DFT results

Q: What does r2SCAN+D3(BJ)-ATM+SOC give for an atomically thin sheet of SnZnS$_2$ (Cm, no. 8) (1 layer thick)?
A: The calculated energy band gap is 2.1 eV.

Q: What does GAM give for the (110) surface of HfTiSe4 (Imma) (12.9 Å film)?
A: The CBM depth below vacuum is 5.2 eV.

Task: estimate the r2SCAN+D3(BJ)-ATM result for the (10-10) surface of CaMgCu (P-62m) (6.5 Å film).
Answer: surface formation energy 1.0 J/m^2

Q: What does GGA-PBEsol give for Nb$_3$W$_3$Mo$_2$ (Immm, no. 71)?
A: The mean atomic volume is 16 Å³/atom.

Task: estimate the HSE result for the (10-10) Cu$_3$Al surface (P6$_3$/mmc, no. 194) (thickness t = 8.9 Å).
Answer: density of states within about 0.2 eV of the Fermi energy 0.229 states/eV per atom

Q: What does r²SCAN give for ErCuGe (P63mc)?
A: The magnetic moment is 1.0 μ_B/atom.

Task: estimate the HSE06+D3(BJ) result for an atomically thin sheet of Sb$_2$SSeI$_2$ (Pm, no. 6) (2 monolayers) (remark: doubtful).
Answer: ionisation energy 6.0 eV

Q: What does r2SCAN+D3(BJ) give for an atomically thin sheet of CaPS$_3$ (R-3, no. 148) (1 layer thick)?
A: The energy of cleavage is 0.3 J/m^2.

Q: What does r²SCAN give for the (10-10) TiPdAl surface (P6$_3$/mmc, no. 194) (thickness t = 11.5 Å)?
A: The work function Φ is 4.9 eV.

Task: estimate the SCAN result for the (110) surface of RbAuC2 (P4/mmm) (12.6 Å film) (remark: doubtful: it includes the strain energy of another functional's geometry).
Answer: surface formation energy 0.2 J/m^2

Q: What does HSE give for the (110) MnFeNiGa surface (F-43m, no. 216) (thickness t = 8.0 Å)?
A: The density of states within about 0.2 eV of the Fermi energy is 0.142 states/eV per atom, the spin polarization near the Fermi level is 86.92 % and the max. atomic spin moment m$_s$ is 4.024 μ_B.

Task: estimate the LDA result for MnPd$_2$O$_6$ (P-31m, no. 162).
Answer: max. atomic spin moment m$_s$ 2.528 μ_B

Task: estimate the GGA-PBEsol result for ZrWN2 (P-6m2) (remark: doubtful).
Answer: density of states within about 0.4 eV of the Fermi energy 0.379 states/eV per atom

Q: What does HSE give for BaSr$_3$Cu$_2$ (C2/m, no. 12)?
A: The calculated energy band gap is 0.0 eV.

Task: estimate the r²SCAN result for the (010) ScVO$_4$ surface (P2/c, no. 13) (thickness t = 10.4 Å).
Answer: ionisation energy 7.9 eV

Q: What does HSE give for neutral antisite S on the Hg sublattice (next to 4 S) in Cd$_5$Hg$_2$S$_6$Se (Imm2, no. 44) (supercell size: 28 atoms) (remark: doubtful: the cell, or its vacuum, may be too small for this result)?
A: The calculated widest DOS gap near the Fermi level E$_F$ is 1.787 eV and the calculated energy separation between the highest filled and lowest empty states is 1.787 eV.